Computed values

With PET-OMat-S (machine-learned potential), we obtain for AlCu5Nb2 (Pmmm) an isotropic shear modulus μ (Hill approximation) of 31.25 GPa, an isotropic Young's modulus in the Voigt–Reuss–Hill (VRH) scheme of 87.33 GPa, a Poisson's ratio (Hill) of 0.397, a longitudinal acoustic velocity (polycrystalline average) of 4.865 km s⁻¹, a S-wave velocity of the polycrystalline material of 2.008 km s⁻¹ and a θD from elastic constants of 279.3 K.
Calculations on Sr6N2BiAs (Fm-3m) with PET-OMAD-S+D3(BJ) (machine-learned potential) yield an isotropic shear modulus μ (Hill approximation) of 47.93 GPa, an isotropic Young's modulus in the Voigt–Reuss–Hill (VRH) scheme of 110.9 GPa, a c11 of 130.5 GPa, a c12 of 15.60 GPa, a c44 of 42.45 GPa and a Poisson's ratio (Hill) of 0.157.
With MACE-MPA-0 (machine-learned potential), we obtain for Ga4B3As7 (R3) an isotropic shear modulus μ (Hill approximation) of 39.42 GPa, an isotropic Young's modulus in the Voigt–Reuss–Hill (VRH) scheme of 100.9 GPa, a c11 of 133.1 GPa, a c12 of 48.97 GPa, a c13 of 43.99 GPa and a c33 of 148.8 GPa.
Calculations on Ag4Zn2TiGeS8 (C2) with SevenNet-0 (machine-learned potential) yield an isotropic shear modulus μ (Hill approximation) of 14.48 GPa, an isotropic Young's modulus in the Voigt–Reuss–Hill (VRH) scheme of 39.71 GPa, a Poisson's ratio (Hill) of 0.371, a longitudinal acoustic velocity (polycrystalline average) of 4.014 km s⁻¹, a S-wave velocity of the polycrystalline material of 1.817 km s⁻¹ and a θD from elastic constants of 216.9 K.
Calculations on LiK2As (Cmcm) with r2SCAN meta-GGA yield an isotropic shear modulus μ (Hill approximation) of 10.18 GPa, an isotropic Young's modulus in the Voigt–Reuss–Hill (VRH) scheme of 25.78 GPa, a Poisson's ratio (Hill) of 0.266, a longitudinal acoustic velocity (polycrystalline average) of 3.814 km s⁻¹ and a S-wave velocity of the polycrystalline material of 2.155 km s⁻¹.
Calculations on TaTlF6 (R-3) with DFT (PBEsol) yield an isotropic shear modulus μ (Hill approximation) of 1.85 GPa, an isotropic Young's modulus in the Voigt–Reuss–Hill (VRH) scheme of 4.49 GPa, a Poisson's ratio (Hill) of 0.216, a longitudinal acoustic velocity (polycrystalline average) of 1.062 km s⁻¹, a S-wave velocity of the polycrystalline material of 0.639 km s⁻¹ and a θD from elastic constants of 74.10 K.
Calculations on Pt4Pd2Co (R3m) with MACE-MPA-0 (machine-learned potential) yield an isotropic shear modulus μ (Hill approximation) of 64.81 GPa, an isotropic Young's modulus in the Voigt–Reuss–Hill (VRH) scheme of 177.0 GPa, a c11 of 342.8 GPa, a c12 of 177.7 GPa, a c13 of 153.1 GPa and a c33 of 323.3 GPa.
With PET-OMat-S (machine-learned potential), we obtain for Cu2YBaGe2 (P-3m1) an isotropic shear modulus μ (Hill approximation) of 33.89 GPa, an isotropic Young's modulus in the Voigt–Reuss–Hill (VRH) scheme of 85.90 GPa, a c11 of 127.1 GPa, a c12 of 26.93 GPa, a c13 of 43.64 GPa and a c33 of 78.86 GPa.